* orthorhombic GaInS3 in #36, point defect H_i: r²SCAN+rVV10 with HSE06 band edges unpaired electrons (charge +1) 0.00, unpaired electrons (charge 0) 1, unpaired electrons (charge -1) 0.00
* orthorhombic InLaSrO4 in #29, point defect v_Sr: r²SCAN with HSE06 band edges unpaired electrons (charge -1) 1, unpaired electrons (charge -2) 0.00